First-principles data

According to GGA-PBEsol, Pb_Al (14-fold site) in monoclinic Al8Cr4La (C2/m, no. 12) (1 of 16 replaced) has a density of states within about 0.4 eV of the Fermi level of 0.770 states/eV per atom, a spin polarisation near the Fermi level of -5.41 %, a net spin moment of the cell of 4.951 μB and a largest spin moment on one atom of 0.895 μB.

According to HSE06, monoclinic Cu2ScTe4Y (P2/m, no. 10) has a calculated widest gap near the Fermi level of 0.822 eV and a calculated gap between filled and empty levels of 0.822 eV.